Calculated properties

B0.6Tm0.4O1.5 deposited on 4H-SiC / dielectric-dependent PBE0 (remark: a learned potential made the glass; 4f levels left out) / calculated insulator bandgap Eg: 7.629 eV
Be0.4Mg0.6O deposited on GaN / dielectric-dependent PBE0 (remark: a learned potential made the glass) / calculated insulator bandgap Eg: 6.615 eV
Nb2O5 deposited on SiGe / dielectric-dependent PBE0 (remark: a learned potential made the glass; this method failed its lab check) / calculated insulator bandgap Eg: 5.268 eV
Sc0.6B0.4O1.5 deposited on GaN / dielectric-dependent PBE0 (remark: a learned potential made the glass) / calculated insulator bandgap Eg: 7.001 eV
Al0.9La0.1O1.5 deposited on monolayer MoS2 / dielectric-dependent PBE0 (remark: a learned potential made the glass; this method failed its lab check) / calculated insulator bandgap Eg: 7.064 eV
Dy0.9Zr0.1O1.55 deposited on GaN / dielectric-dependent PBE0 (remark: a learned potential made the glass; 4f levels left out) / calculated insulator bandgap Eg: 5.340 eV
Mg0.7B0.3O1.15 deposited on monolayer WS2 / dielectric-dependent PBE0 (remark: a learned potential made the glass; this method failed its lab check) / calculated insulator bandgap Eg: 7.044 eV
Hf2Sc2O7 deposited on 4H-SiC / dielectric-dependent PBE0 (remark: a learned potential made the glass) / calculated insulator bandgap Eg: 6.079 eV
Hf0.7Ta0.3O2.15 deposited on 4H-SiC / dielectric-dependent PBE0 (remark: a learned potential made the glass) / calculated insulator bandgap Eg: 5.758 eV
amorphous Sc0.7Mg0.3O1.35 on monolayer WS2 / dielectric-dependent PBE0 (remark: a learned potential made the glass; this method failed its lab check) / calculated insulator bandgap Eg: 5.845 eV
Lu0.9Ga0.1O1.5 deposited on GaN / dielectric-dependent PBE0 (remark: a learned potential made the glass) / calculated insulator bandgap Eg: 5.455 eV
amorphous Al0.9Tm0.1O1.5 on GaN / dielectric-dependent PBE0 (remark: a learned potential made the glass; 4f levels left out) / calculated insulator bandgap Eg: 6.974 eV
Hf0.8La0.2O1.9 deposited on Si3Ge / dielectric-dependent PBE0 (remark: a learned potential made the glass; this method failed its lab check) / calculated insulator bandgap Eg: 6.225 eV
Zr0.8Al0.2O1.9 deposited on Ge / dielectric-dependent PBE0 (remark: a learned potential made the glass; this method failed its lab check) / calculated insulator bandgap Eg: 5.797 eV
amorphous Al0.6Si0.4N1.13 on Si / dielectric-dependent PBE0 (remark: a learned potential made the glass; this method failed its lab check) / calculated insulator bandgap Eg: 4.251 eV
Zr0.6Al0.4O1.8 deposited on monolayer MoS2 / dielectric-dependent PBE0 (remark: a learned potential made the glass; this method failed its lab check) / calculated insulator bandgap Eg: 6.080 eV
Zn0.1Ca0.9O deposited on Si / dielectric-dependent PBE0 (remark: a learned potential made the glass; this method failed its lab check) / calculated insulator bandgap Eg: 4.797 eV
CaGeO3 deposited on 4H-SiC / dielectric-dependent PBE0 (remark: a learned potential made the glass) / calculated insulator bandgap Eg: 6.059 eV
Sc0.8Al0.2O1.5 deposited on Ge / dielectric-dependent PBE0 (remark: a learned potential made the glass; this method failed its lab check) / calculated insulator bandgap Eg: 6.037 eV
Ca0.8Hf0.2O1.2 deposited on SiGe3 / dielectric-dependent PBE0 (remark: a learned potential made the glass; this method failed its lab check) / calculated insulator bandgap Eg: 5.225 eV
Zr0.6Al0.4O1.8 deposited on InSb / dielectric-dependent PBE0 (remark: a learned potential made the glass; this method failed its lab check) / calculated insulator bandgap Eg: 6.080 eV
Ga2O3 deposited on InAlAs2 / dielectric-dependent PBE0 (remark: a learned potential made the glass; this method failed its lab check) / calculated insulator bandgap Eg: 4.686 eV
amorphous Ba0.9Mg0.1O1 on GaN / dielectric-dependent PBE0 (remark: a learned potential made the glass) / calculated insulator bandgap Eg: 3.806 eV
amorphous Si0.8Hf0.2O2 on Ge7Sn / dielectric-dependent PBE0 (remark: a learned potential made the glass; this method failed its lab check) / calculated insulator bandgap Eg: 8.956 eV
B0.7Ca0.3O1.35 deposited on GaN / dielectric-dependent PBE0 (remark: a learned potential made the glass) / calculated insulator bandgap Eg: 8.289 eV
amorphous Sc0.7Sn0.3O1.41N0.16 on 4H-SiC / dielectric-dependent PBE0 (remark: a learned potential made the glass) / calculated insulator bandgap Eg: 3.855 eV
amorphous Hf0.8Si0.2O1.22N0.52 on GaN / dielectric-dependent PBE0 (remark: a learned potential made the glass) / calculated insulator bandgap Eg: 4.737 eV
Al0.8Ta0.2O1.7 deposited on GaN / dielectric-dependent PBE0 (remark: a learned potential made the glass) / calculated insulator bandgap Eg: 7.099 eV
Ge0.6Mg0.4O1.37N0.15 deposited on GaN / dielectric-dependent PBE0 (remark: a learned potential made the glass) / calculated insulator bandgap Eg: 5.498 eV
Nb0.7Al0.3O2.2 deposited on GaP / dielectric-dependent PBE0 (remark: a learned potential made the glass; this method failed its lab check) / calculated insulator bandgap Eg: 5.797 eV
amorphous La0.7Ta0.3O1.8 on InP / dielectric-dependent PBE0 (remark: a learned potential made the glass; this method failed its lab check) / calculated insulator bandgap Eg: 5.670 eV
Al0.9Si0.1O1.55 deposited on monolayer WS2 / dielectric-dependent PBE0 (remark: a learned potential made the glass; this method failed its lab check) / calculated insulator bandgap Eg: 7.502 eV